| compound | measured | theory | r²SCAN orientation-averaged coefficient of linear thermal expansion at room temperature [ppm/°C] | r2SCAN average linear TEC in the range 300–1000 K [ppm/°C] | mode-averaged Grüneisen parameter at room temperature calculated with the r²SCAN functional | (∂P/∂T)_V at room temperature (r2SCAN) [MPa/K] |
|---|---|---|---|---|---|---|
| ZnAl$_{2}$O$_{4}$ spinel | linear thermal expansion coefficient 8.7 10⁻⁶/K (spinel), Grüneisen parameter 1.39 (spinel, powder, X-ray diffraction) | r²SCAN, quasi-harmonic to first order | 5.7 | 7.7 | 1.20 | 3.55 |